Calculated properties

compound & space group & case & functional & remark & result \\
\hline
bismuth scandium oxide (BiScO$_{4}$) & I4$_{1}$md, No. 109 & (310) surface & r²SCAN & may be polar & E$_{surf}$ 1.2 J/m2 \\
thorium osmium telluride (Th$_{3}$OsTe$_{2}$) & C2/m, No. 12 & - & HSE06 & - & calculated band-gap energy 0.0 eV \\